DFT results

crystal; symmetry; functional; remark; result
ScAuAg; P4/mmm; SevenNet-0 (machine-learned potential); -; "Hill shear modulus 24.96 GPa; Young's modulus (Voigt–Reuss–Hill average) 69.19 GPa; elastic stiffness constant C11 117.1 GPa; elastic stiffness constant C12 87.94 GPa; elastic stiffness constant C13 88.94 GPa; elastic stiffness constant C33 155.1 GPa"
Ti6InGaSe; F-43m; MACE-MPA-0+D3(BJ) (machine-learned potential); -; "Hill shear modulus 35.08 GPa; Young's modulus (Voigt–Reuss–Hill average) 96.08 GPa; maximum phonon frequency at Γ (simulation cell) 374.1 cm-1; energy relative to the composition-weighted average of Ti6Ga2Se and Ti6In2Se in their Fm-3m forms 4.003 meV atom⁻¹; Voigt-Reuss-Hill Poisson ratio ν_VRH 0.369; longitudinal sound velocity v_l (polycrystalline) 5.415 km/s"
Al2InGaSe2S2; Cm; PET-MAD-S 1.6+D3(BJ) (machine-learned potential); -; "Hill shear modulus 14.63 GPa; Young's modulus (Voigt–Reuss–Hill average) 36.43 GPa; maximum phonon frequency at Γ (simulation cell) 420.3 cm-1; Voigt-Reuss-Hill Poisson ratio ν_VRH 0.245"
zircon scandium vanadate; -; HSE06; -; "Hill shear modulus 47.14 GPa; Young's modulus (Voigt–Reuss–Hill average) 128.9 GPa; elastic stiffness constant C11 271.0 GPa; elastic stiffness constant C12 83.03 GPa; elastic stiffness constant C13 110.4 GPa; elastic stiffness constant C33 317.8 GPa"
Mg5AgIn4; P4/mmm; PET-OMat-S (machine-learned potential); -; "Hill shear modulus 14.16 GPa; Young's modulus (Voigt–Reuss–Hill average) 38.42 GPa; elastic stiffness constant C11 60.47 GPa; elastic stiffness constant C12 39.44 GPa; elastic stiffness constant C13 33.36 GPa; elastic stiffness constant C33 70.05 GPa"
Ni3MoAl2B4; Cm; SevenNet-l3i5 (machine-learned potential); doubtful: it relaxed to a cell whose proportions differ from the given one's by over 8%; "Hill shear modulus 63.84 GPa; Young's modulus (Voigt–Reuss–Hill average) 172.4 GPa; maximum phonon frequency at Γ (simulation cell) 879.0 cm-1; energy relative to the composition-weighted average of Ni2AlB2 and Mo2AlB2 in their Cmmm forms 15.49 meV atom⁻¹; Voigt-Reuss-Hill Poisson ratio ν_VRH 0.350; longitudinal sound velocity v_l (polycrystalline) 6.710 km/s"
Co6PdPtNi; Cm; PET-OMat-S (machine-learned potential); -; "Hill shear modulus 84.92 GPa; Young's modulus (Voigt–Reuss–Hill average) 217.4 GPa; maximum phonon frequency at Γ (simulation cell) 249.8 cm-1; energy relative to the composition-weighted average of Co6Pt2Ni and Co6Pd2Ni in their C2/m forms -0.837 meV atom⁻¹; Voigt-Reuss-Hill Poisson ratio ν_VRH 0.280; longitudinal sound velocity v_l (polycrystalline) 5.028 km/s"
Sc2InN; Cmcm; PET-OMAD-S (machine-learned potential); -; "Hill shear modulus 66.23 GPa; Young's modulus (Voigt–Reuss–Hill average) 162.9 GPa; Voigt-Reuss-Hill Poisson ratio ν_VRH 0.230; longitudinal sound velocity v_l (polycrystalline) 5.837 km/s; polycrystalline transverse sound velocity 3.457 km/s; θ_D from the mean sound velocity 448.8 K"
ScPd7Ga2; I4/mmm; PET-OMAD-S (machine-learned potential); -; "Hill shear modulus 44.74 GPa; Young's modulus (Voigt–Reuss–Hill average) 122.0 GPa; elastic stiffness constant C11 198.3 GPa; elastic stiffness constant C12 124.2 GPa; elastic stiffness constant C13 125.1 GPa; elastic stiffness constant C33 188.4 GPa"
Ta3W5; R32; PET-OMAD-S (machine-learned potential); -; "Hill shear modulus 106.0 GPa; Young's modulus (Voigt–Reuss–Hill average) 279.6 GPa; maximum phonon frequency at Γ (simulation cell) 245.8 cm-1; mixing enthalpy (reference states: W and Ta, both in space group Pm-3n) -51.44 meV atom⁻¹; Voigt-Reuss-Hill Poisson ratio ν_VRH 0.319; longitudinal sound velocity v_l (polycrystalline) 4.676 km/s"
Ag2InGaTe4; I-42m; PBEsol; -; "Hill shear modulus 15.38 GPa; Young's modulus (Voigt–Reuss–Hill average) 41.58 GPa; elastic stiffness constant C11 59.06 GPa; elastic stiffness constant C12 40.27 GPa; elastic stiffness constant C13 40.65 GPa; elastic stiffness constant C33 60.41 GPa"
In2Ga3As2Sb3; Imm2; PBEsol; -; "Hill shear modulus 27.53 GPa; Young's modulus (Voigt–Reuss–Hill average) 70.30 GPa; Voigt-Reuss-Hill Poisson ratio ν_VRH 0.277; Vickers hardness predicted by an empirical model 4.157 GPa; longitudinal sound velocity v_l (polycrystalline) 4.000 km/s; polycrystalline transverse sound velocity 2.221 km/s"
YSc2AlInN5; C2/m; SevenNet-0 (machine-learned potential); -; "Hill shear modulus 91.98 GPa; Young's modulus (Voigt–Reuss–Hill average) 236.8 GPa; maximum phonon frequency at Γ (simulation cell) 634.6 cm-1; energy relative to the composition-weighted average of YSc2In2N5 and YSc2Al2N5 in their C2/m forms 3.659 meV atom⁻¹; Voigt-Reuss-Hill Poisson ratio ν_VRH 0.287; longitudinal sound velocity v_l (polycrystalline) 7.519 km/s"
Ti2VPd8; C2/m; SevenNet-0 (machine-learned potential); doubtful: it relaxed to a cell whose proportions differ from the given one's by over 8%; "Hill shear modulus 28.75 GPa; Young's modulus (Voigt–Reuss–Hill average) 81.40 GPa; Voigt-Reuss-Hill Poisson ratio ν_VRH 0.415; longitudinal sound velocity v_l (polycrystalline) 4.483 km/s; polycrystalline transverse sound velocity 1.705 km/s; θ_D from the mean sound velocity 232.3 K"
Mn3Fe4Co; Pmm2; MACE-MPA-0 (machine-learned potential); -; "Hill shear modulus 80.79 GPa; Young's modulus (Voigt–Reuss–Hill average) 205.2 GPa; maximum phonon frequency at Γ (simulation cell) 221.2 cm-1; energy relative to the composition-weighted average of Mn3Fe5 and Mn3Co5 in their Pmm2 forms 19.46 meV atom⁻¹; Voigt-Reuss-Hill Poisson ratio ν_VRH 0.270; longitudinal sound velocity v_l (polycrystalline) 5.433 km/s"
Al2InGaTeSe3; Pm; PET-MAD-S 1.6+D3(BJ) (machine-learned potential); -; "Hill shear modulus 14.84 GPa; Young's modulus (Voigt–Reuss–Hill average) 36.89 GPa; maximum phonon frequency at Γ (simulation cell) 391.6 cm-1; energy relative to the composition-weighted average of In3GaTeSe3 and Al3GaTeSe3 in their R3m forms -8.395 meV atom⁻¹; Voigt-Reuss-Hill Poisson ratio ν_VRH 0.243"